| compound | symmetry | system | theory | remark | result | observed |
|---|---|---|---|---|---|---|
| ZrGeO4 | C2/c | Mn substituting for Zr, 1 in 4 | N12 | - | total spin moment per cell 3 μ_B; maximum spin magnetic moment on a single atom 2.743 μ_B | - |
| GaHfTl2 | Fmmm | - | GGA-PBEsol | - | near-Fermi-level density of states (DOS, window half-width ≈ 0.4 eV) 0.370 states/eV per atom | - |
| Cu2MnS4Si | I-42m | - | HSE | - | cell parameter a 5.391 Å; c 10.36 Å; mass density 3.731 g/cm^3; avg. NN distance r_NN 2.225 Å; mean interatomic distance between copper and its 4 nearest neighbouring atoms 2.323 Å | Cu2MnS4Si (orthorhombic, Pmn21): density 3.74 g/cm³ (calculated from X-ray cell) |
| IrTe6I3 | R-3c | Fe substituting for Ir, 1 in 4 | r²SCAN+rVV10 | - | total spin moment per cell 1 μ_B; maximum spin magnetic moment on a single atom 1.633 μ_B | - |
| MoCS | Cmc21 | (010) surface, 15.1 Å film | LDA | doubtful: it includes the strain energy of another functional's geometry | specific surface energy 1.23 J/m2 | - |
| C4HfZr4 | I4/m | - | r²SCAN+SOC | - | near-Fermi-level density of states (DOS, window half-width ≈ 0.4 eV) 0.269 states/eV per atom | - |
| GeO | Pca21 | - | r²SCAN+rVV10 | - | theoretical minimum direct band gap 2.259 eV | - |
| As6Mg4Rh7 | Im-3m | Cu_Mg, substituted fraction x = 1/8 | MACE-MPA-0 (machine-learned potential) | - | substitutional energy 1.78 eV | - |
| Br4F2NbRb2 | C2/m | - | GGA-PBEsol | doubtful: a missing or small moment may come from starting with too little spin, or none | near-Fermi-level density of states (DOS, window half-width ≈ 0.2 eV) 0.479 states/eV per atom | - |
| Si8Ti3W | C222 | - | HSE03+SOC | - | near-Fermi-level density of states (DOS, window half-width ≈ 0.4 eV) 0.284 states/eV per atom | - |
| AuP8Pd3 | R-3 | S_P (next to 1 P and 3 Pd), doped with 6.25% sulfur | TASK | - | near-Fermi-level density of states (DOS, window half-width ≈ 0.4 eV) 0.365 states/eV per atom | - |
| CoSi4 | P3_121 | Ni_Co, substituted fraction x = 1/6 | r²SCAN | - | substitutional energy 0.48 eV | - |